Simulation summary

| Compound | Symmetry | System | Method | Remark | Result |
|---|---|---|---|---|---|
| Ta(NH)F5* → Ta(NH)F4* + F* on the N-terminated ε-TaN(10-11) surface | - | - | RPBE//rev-vdW-DF2 | the barrier may be far too high, as the path may not begin at the reactant's lowest pose | activation energy from the adsorbed reactant 0.54 eV |
| MeCp/Rh(111) adlayer | - | 1.57 nm² surface supercell | optB88-vdW//rev-vdW-DF2 | not checked against measurements; a forced packing, past saturation | average formation energy per adsorbate at a coverage of 4.5 nm⁻², relative to gas-phase CH4 and H2 5.70 eV |
| clean wurtzite ZnO(10-10) surface | - | ligand transfer O* + SF4 → O-SF3* + F*, which hands F to a top Zn atom (originally bonded to 3 O), surface unit cell of 1.34 nm² | RPBE//r²SCAN+rVV10 | not checked against measurements | activation energy from the adsorbed state 0.04 eV; saddle-point energy relative to the separated reactants -0.42 eV; backward reaction barrier 0.05 eV; overall energy barrier (largest energy rise from any state to any later state) 0.04 eV |
| MoS2 (4 ML, layer sequence AbA BcB CbC AcA) | - | registry given bottom first, anions in caps | HSE06 on r²SCAN+rVV10 geometries | not checked against measurements | VBM at Γ relative to the vacuum level above -5.744 eV; fraction of the VBM probability density in layer 1 from the bottom 10 %; fraction of the VBM probability density in layer 2 from the bottom 40 %; fraction of the VBM probability density in layer 3 from the bottom 40 %; fraction of the VBM probability density in layer 4 from the bottom 10 %; conduction band minimum at K relative to the top vacuum level -4.212 eV |
| RhSi | Pnma, #62 | Cu atom occupying a Rh lattice site (CuRh) | DFT (r2SCAN) | not checked against measurements | ΔE_f relative to the most stable Cu site (Rh-rich limit set by E_f = 0 for a native defect) 2.52 eV; ΔE_f relative to the most stable Cu site (Si-rich limit set by E_f = 0 for a native defect) 0.00 eV; ΔE_f relative to the most stable Cu site (midpoint chemical potentials) 0.00 eV |
| O at the Σ3 (111)[1-10] symmetric tilt grain boundary (coherent twin) in fcc Al | - | interstitial, 1.21 solute atoms per nm² | LAK + Landauer transport | the same calculation in r2SCAN missed its lab check on pure metals' clean boundaries; the solute hardly binds there; the solute's site lies off the boundary plane; may not be converged | additional specific resistance due to the solute 0.058 fΩ m²; specific resistance 0.192 fΩ m²; R̄ 20.9 %; area-normalised Landauer conductance, G/A 1.086 ×10¹⁵ S/m² |
| diamond (C) | - | substitutional Ba (BaC), defect conc. 1E20/cm³, charge 0 | PBEsol (partly with r²SCAN force constants) + T-matrix and Boltzmann transport | the same calculation in r2SCAN missed its lab check; from a small supercell, whose images affect the defect strongly | lattice thermal conductivity κ_L at 300 K in the mass-only approximation for defect scattering 514 W/mK; phonon thermal conductivity at 300 K with defect-induced force-constant changes but no mass difference 727 W/mK |
| gaseous SnCl(OH)3 | - | name: chlorotrihydroxotin | ωB97X-D3(BJ) | - | r(Sn-Cl) 2.292 angstrom; center–ligand internuclear distance R(Sn–O) 1.932 angstrom; minimum Cl-Sn-O angle 107 degrees; largest angle subtended at Sn by Cl and O 114 degrees; O-Sn-O bond angle (min.) 106 degrees; maximum bond angle θ(O-Sn-O) 113 degrees |
| InGaZnO4 | P2/m, #10 | Hf-Zn pair (HfIn–ZnGa), Ga and Zn ordered in rows, charge 0, on the In site with 6 O at 2.17 to 2.23 Å, atom: Zn with 5 O at 1.99 to 2.15 Å, part of the defect | HSE06 ΔSCF on r²SCAN geometries | such values missed their lab check, which had only other elements | Zn 2p BE shift vs. pristine crystal -0.29 eV |
| model SiOCH: methylated a-SiO2, 2.8 Si-CH3 nm⁻², 1.4 OH nm⁻² | - | reaction [C2H3O2]* + Ru(EtCp)2 → EtCp* + [C2H3O2]Ru(EtCp) (Ru(EtCp)2 = bis(ethylcyclopentadienyl)ruthenium) at a full inhibitor layer of acetic acid (bound by AcOH + OH* → C2H3O2* + H2O; 0.7 per nm²), 1.45 nm² surface unit cell | rev-vdW-DF2//r²SCAN+rVV10 | not checked against measurements; a higher saddle may lie on the way; from a constrained structure, not a true saddle; one patch of a glass that a learned potential made; the slab may have a lower form | ΔE‡ relative to the separated reactants 2.39 eV; activation barrier from the adsorbed state 3.01 eV |
| the reaction 4 Ir(C2H4)2Cp(g) + 7 SiH2Cl2(g) → Ir4Si5(s) + 4 CpH(g) + 2 SiCl2(g) + 8 C2H4(g) + 10 HCl(g) | - | - | ωB97M(2) with measured sublimation enthalpies and rev-vdW-DF2's formation energy of the solid | the same calculation in ωB97M-V missed its lab check | ΔH_298K for the reaction 7.71 eV |
| fluorinated α-Al2O3(0001) with 15.3 F/nm² | - | reaction Al(CH3CN)* + 3 F* → Al vacancy + AlF3(CH3CN)(g) at a top Al atom (originally bonded to 3 O and 3 F), surface unit cell of 1.37 nm² | RPBE//r²SCAN+rVV10 | not checked against measurements; a state may be metastable | etch product desorption energy 0.42 eV |
| monoclinic HfO2 | - | Ti-vacancy pair (TiHf–VO), charge -1, spin 1/2, on the O site with 3 Hf at a mean 2.08 Å, about C1 symmetry, nucleus: Ti with 6 O at 2.04 to 2.41 Å, part of the defect and with the most spin | r²SCAN on HSE06 geometries | transition-metal guests' couplings missed their lab check; the orbital term is left out, and may be large; in a test radical the isotropic part was over 25% off the all-electron value | anisotropic HFCC b(⁴⁷Ti) in A∥ = A_iso + 2b 12.4 MHz |
| amorphous In-Ga-Zn-O (In:Ga:Zn = 4:2:3) | - | O atom (bonded to 1 In, 1 Ga and 1 Zn; 3.17 Å from the defect) at interstitial H (charge +1; as a hydroxyl; nearest metals Zn at 2.5 Å, Zn at 2.7 Å, Zn at 2.8 Å, In at 2.9 Å and Ga at 3.6 Å) | HSE06 on r²SCAN geometries | such values missed their lab check; a learned potential made the glass | NQCC C_Q for ¹⁷O 4.51 MHz |
| atomic N adsorbed on bare RuO2(110) | - | coverage 0.85 per nm² | r²SCAN+rVV10 | this method missed its lab check; the slab's magnetism is unchecked; the slab's magnetism is probably much exaggerated; at best metastable, as a reacted form is lower in r2SCAN+rVV10 | E_ads (negative for stable adsorption) -3.69 eV; E(adsorbate/surface) − E(surface) − ½E(N2) 1.10 eV |
| decomposition of surface-bound CH3N(CH2)CH3 to surface-bound CH3N(CH)CH3 and hydrogen adatom on W(110) | - | - | optB88-vdW//rev-vdW-DF2 | the same calculation in rev-vdW-DF2 missed its lab check | activation energy from the adsorbed reactant 0.59 eV |
| amorphous In-Ga-Zn-O (In:Ga:Zn = 1:3:2) | - | O atom (bonded to 2 In and 1 Ga; 3.89 Å from the defect) at an O vacancy (charge 0; the missing O was bonded to 1 In and 2 Ga; nearest metals Ga at 1.5 Å, Ga at 1.6 Å, In at 2.7 Å, Zn at 3.3 Å and In at 3.5 Å) | DFT (r2SCAN) | such values missed their lab check; a learned potential made the glass | NQCC C_Q for ¹⁷O 5.68 MHz; asymmetry η_Q of the quadrupole coupling tensor 0.31 |
| (2×1) phase of F-covered Si(001) | - | reaction H2(g) + F* → H* + HF(g) (exchange with a surface group; the two bonds swap partners) at a surface Si atom, surface cell area 2.36 nm² | r²SCAN+rVV10 | not checked against measurements | activation energy from the adsorbed state 2.05 eV; ΔE_TS with reactants at infinite separation as reference 1.98 eV; barrier for the back reaction of the adsorbed products 1.44 eV; overall activation energy, largest rise from any state to a later one, with desorption included 2.05 eV |
| gallium zinc oxide (amorphous, 1 Ga per 1 Zn) | - | Ga atom (neighbours O at 1.81, 1.83, 1.83 and 1.89 Å; nearest metal Zn at 2.81 Å; 6.13 Å from the defect) at an O vacancy holding one H (charge 0; as H on metal; the missing O was bonded to 1 Ga and 2 Zn; nearest metals Zn at 1.5 Å, Zn at 2.1 Å, Ga at 2.7 Å, Ga at 3.0 Å and Ga at 3.4 Å) | HSE06 on r²SCAN geometries | a learned potential made the glass; this form is never the stable one in HSE06 | l = 0 component of the spin population in the atom's PAW augmentation sphere 0.004 electrons; p-electron spin moment of the atom within its PAW sphere 0.004 electrons; d spin density integrated over the atom's PAW sphere 0.001 electrons |
| amorphous In-Ga-Zn-O (In:Ga:Zn = 2:1:3) | - | Zn atom (bonded to 4 O; 2.33 Å from the defect) at interstitial H (charge +1; as a hydroxyl; nearest metals Zn at 2.3 Å, In at 2.3 Å, Zn at 2.4 Å, Ga at 2.7 Å and Zn at 3.0 Å) | HSE06 on r²SCAN geometries | such values missed their lab check; a learned potential made the glass | C_Q(⁶⁷Zn) -14.5 MHz |
| AlN(10-10), with one NH2 on each top Al and one H on each top N | - | band of the rock of NH2 bonded to Al (mixed with the wag of NH2 bonded to Al; the lower in wavenumber of 2 such; 4 modes per cell) at the reacting site after the step N-H* + HfCl4 → N-HfCl3* + HCl, 0.9 nm² cell | r²SCAN+rVV10 | noisy force constants; the product may have lower forms; less sure, as it couples to atoms that were held | intensity-weighted band centre (harmonic) 680 cm^-1; harmonic vibrational frequency upon H-to-D isotopic substitution 509 cm^-1 |
| rhombohedral AlF3 | - | interstitial W atom (W_i), chemical potentials referenced to the elemental phases | rev-vdW-DF2 with HSE06 band edges | a lower state may be missing; an unsure finite-size correction; not checked against measurements | formation energy with the Fermi level at midgap 7.51 eV; favoured charge state with the Fermi energy at the middle of the band gap 2 e |
| Pd3Be | Cmcm, #63 | r2SCAN cell and atomic positions, with b > c > a | r²SCAN + spin-orbit coupling + Boltzmann transport with a constant mean free path | not checked against measurements | orbital magnetoresistance with the field perpendicular to the current (three-axis average, field × mean free path = 100 T nm) 1.6 %; orbital magnetoresistance with the field perpendicular to the current (three-axis average, field × mean free path = 1000 T nm) 38 %; orbital Δρ_∥/ρ_0 averaged over three axes at Bℓ = 100 T·nm 0.77 %; orbital Δρ_∥/ρ_0 averaged over three axes at Bℓ = 1000 T·nm 15 % |
| clean m-ZrO2(-111) | - | N atom (in C2H6N; bonded to 2 C, and to Zr of the surface) of reacted Zr(NMe2)4 (split into C6H18N3Zr (on O and Zr) and C2H6N (on Zr)), θ = 0.75 nm⁻² | PBEsol ΔSCF on r²SCAN+rVV10 geometries | its lab check passed, but had no case like this; other products may be lower | BE(N 1s) relative to E_vac of the surface prior to adsorption (single-line experimental calibration) 402.39 eV |